First-principles data

Sr2SnI6 [R-3m] / DFT-LDA / hole conductivity effective mass (directional harmonic mean): 1.964 mₑ
C6Cl4S6Ru2 [C2/m], under 2 GPa / r²SCAN+rVV10 / hole conductivity effective mass (directional harmonic mean): 1.076 mₑ
akimotoite (MgSiO3), uniaxial strain ε = -1.5% along [1-100] / DFT (PBEsol) (remark: doubtful) / hole conductivity effective mass (directional harmonic mean): 2.282 mₑ
β-SnSe [Cmcm], -1.5% (001) biaxial strain / r²SCAN+rVV10 (remark: doubtful: the gap is so narrow that the bands may be inverted) / hole conductivity effective mass (directional harmonic mean): 0.094 mₑ [lab value: unstrained SnSe (orthorhombic, Pnma): hole mass 0.15 m_e (density-of-states)]
C14H4I6N4 [P-1] / r²SCAN+D3(BJ)-ATM+SOC (remark: doubtful) / hole conductivity effective mass (directional harmonic mean): 2.739 mₑ
LiNiO6I [P312] / LDA+U (remark: doubtful) / hole conductivity effective mass (directional harmonic mean): 2.421 mₑ
β-acetonitrile (C2H3N), under 3 GPa / PBEsol+D3 / hole conductivity effective mass (directional harmonic mean): 1.505 mₑ
Mg3Pb4S3Se4 [R3m], shear strain of +1.12% between the [11-20] and [0001] directions / DFT (PBEsol) (remark: doubtful: the gap is so narrow that the bands may be inverted) / hole conductivity effective mass (directional harmonic mean): 0.234 mₑ
ordered Zr0.5Ti0.5O2 [Pmmm], uniaxial strain ε = +2.4% along [010] / r2SCAN meta-GGA / hole conductivity effective mass (directional harmonic mean): 2.514 mₑ / strain-induced change in total energy: 7.626 meV atom⁻¹ / applied uniaxial stress (σ > 0 for tension): 8.870 GPa
RbNiO6I [P312], at 3 GPa / DFT (PBEsol) (remark: doubtful) / hole conductivity effective mass (directional harmonic mean): 3.841 mₑ
Au2C2N2SeS [Pm] / r2SCAN meta-GGA / hole conductivity effective mass (directional harmonic mean): 0.942 mₑ
KBaP [F-43m] / DFT (PBEsol) (remark: doubtful) / hole conductivity effective mass (directional harmonic mean): 1.199 mₑ